CoF2 (No. 136)
functional: PW91
lowest optical phonon at the zone centre (negative if imaginary): 104.2 cm⁻¹

In3P2As (No. 21)
functional: GFN1-xTB (tight binding)
lowest optical phonon at the zone centre (negative if imaginary): 39.32 cm⁻¹

wurtzite GaAs (P63mc), -1.2% biaxial strain in the (0001) plane
functional: GFN1-xTB (tight binding)
lowest optical phonon at the zone centre (negative if imaginary): 45.82 cm⁻¹

cubic KNbO3, +1.5% (001) biaxial strain
functional: PET-OMAD-S (machine-learned potential)
lowest optical phonon at the zone centre (negative if imaginary): -247.6 cm⁻¹